Simulation summary

formula	space group	theory	calculated fundamental gap from G0W0 without electron–hole interaction [eV]
BiSiAsO5	#2	G0W0 from r²SCAN, before the exciton	6.10